Calculated properties

Compound, Case, Theory, Remark, Result
Br-terminated Si(100)-(2×1) (one Br per dimer atom), "etch step (*Si)2(*SiBr)SiBr + HCl(g) → (*Si)2SiBrCl + *SiHBr (HCl breaking the Si-Si dimer bond), 1.18 nm² cell", HSE06-D3(BJ)//r2SCAN+rVV10, not checked against measurements, adsorption energy ΔE_ads of the unreacted species (more negative = more strongly bound) -0.21 eV; reaction energy ΔE_r (product relative to isolated reactants) 0.40 eV
SiHF3 adsorbed on Co/Si-terminated CoSi(100), -, optB88-vdW//rev-vdW-DF2, the same calculation in rev-vdW-DF2 missed its lab check on binding energies, Gibbs free energy change on adsorption (harmonic) at 200 °C and 10 Pa 0.05 eV; Gibbs free energy change on adsorption (harmonic) at 300 °C and 10 Pa 0.29 eV; Gibbs free energy change on adsorption (harmonic) at 400 °C and 10 Pa 0.53 eV